Simulation summary

r²SCAN gives the Cu_Rh-O_i pair in Rh (#225) (108-site cell, d_pair = 3.17 Å, 2 host neighbors in common, CN(O–Rh) = 4) a d_min(O-Rh) of 1.91 Å.